First-principles data

According to DFT (PBEsol), a (110) slab of Ag4CuIn [P4/mmm] (4.2 Å thick) (remark: doubtful) has a density of states within about 0.2 eV of the Fermi energy of 0.478 states/eV per atom.
At the DFT (PBEsol) level, a (100) slab of NaLi2AgI4 [I-42m] (16.5 Å thick) shows a specific surface energy of 0.30 J/m².
At the r2SCAN+rVV10 level, a (001) slab of LiFeSi2O6 [C2/c] (9.9 Å thick) (remark: not the ground state) shows an electron affinity (EA) of 6.16 eV.
According to r2SCAN meta-GGA, MgSc2MnO6 [R-3] (remark: doubtful) has an electron band mass of 2.90 m₀.
At the BEEF-vdW level, a tin substitutional on indium (site 2 of 6) in In6GaN2As5 [Cm] (on 1 of 18 sublattice sites) shows a density of states within about 0.4 eV of the Fermi energy of 0.101 states/eV per atom.
At the r2SCAN+D3(BJ)-ATM level, Zr3TiN4 [P-1] shows a density of states within about 0.4 eV of the Fermi energy of 0.374 states/eV per atom.
At the r2SCAN meta-GGA level, the (100) surface of ScHfCu [P4/nmm] (4.7 Å film) shows a density of states within about 0.2 eV of the Fermi energy of 1.297 states/eV per atom.
At the optPBE-vdW level, Sr7CaNi2S12 [R32] shows a harmonic mean of the directional hole effective masses of 0.723 m₀.
At the r2SCAN meta-GGA level, the neutral silicon vacancy (site 4 of 8) in Si4C3Ge [Pm] (supercell of 32 atoms) shows an average outward displacement of the defect's nearest neighbors of 0.191 Å and a maximum host-atom displacement of 0.404 Å.
According to DFT-LDA, a (010) slab of In4GaTe3Se2 [R3m] (8.4 Å thick) has an electron work function of 4.73 eV.
At the r2SCAN meta-GGA level, a (11-20) slab of LiAgC2 [P-6m2] (5.6 Å thick) shows an ionisation energy of 5.96 eV.
According to r2SCAN meta-GGA, the (100) surface of MgAg2GeSe4 [I-4] (8.9 Å film) has an electron affinity (EA) of 4.53 eV.
According to DFT (PBEsol), a (100) slab of MgZnO2 [P-4m2] (11.3 Å thick) has a specific surface energy of 1.22 J/m².
At the HSE06 hybrid DFT level, a (001) slab of BaTeS3 [Pnma] (5.5 Å thick) shows a calculated smallest direct gap of 3.163 eV.
According to SCAN0, GaAl4P2Sb3 [Cm] has a calculated max. energy gap near E_F of 2.142 eV and a calculated gap between the highest occupied and lowest unoccupied levels of 2.142 eV.
According to HSE06 hybrid DFT, a (100) slab of Ca2Pd2Ga [C2/c] (9.5 Å thick) has a density of states within about 0.2 eV of the Fermi energy of 0.377 states/eV per atom.
According to HSE12s, the (010) surface of Al5As2Sb3 [Cm] (8.4 Å film) has an ionisation energy of 5.49 eV.
At the DFT (PBEsol) level, the neutral zinc vacancy in WRu2Zn [Fm-3m] (supercell of 32 atoms) shows a density of states within about 0.4 eV of the Fermi energy of 0.362 states/eV per atom.
At the r2SCAN meta-GGA level, Y2ScGaC2O2 [P2/m] shows a harmonic mean of the directional hole effective masses of 0.637 m₀ and an alloy formation enthalpy from the R-3m parent compounds YScCO and YGaCO of 38.18 meV per atom.
At the vdW-DF-cx level, HfTi3C2N2 [Pmmm] shows a density of states within about 0.4 eV of the Fermi energy of 0.301 states/eV per atom.
According to SevenNet-0 (machine-learned potential), the neutral sulfur vacancy in HfZrTaS6 [P312] (27-atom host supercell, chemical potentials taken from the elemental phases) (remark: doubtful: it includes the strain energy of another functional's geometry) has a formation energy of 2.49 eV.
At the MVS level, a (001) slab of Hf2NbC3 [I4/mmm] (13.6 Å thick) shows a calculated E_g of 0.00 eV.
According to DFT (PBEsol), a (100) slab of Ta5Co [C2/m] (19.2 Å thick) has a specific surface energy of 3.18 J/m².
At the MS0 level, a strontium substitutional on yttrium in CsCl-type YAl (on 1 of 16 sublattice sites) (remark: doubtful) shows a density of states within about 0.4 eV of the Fermi energy of 0.343 states/eV per atom.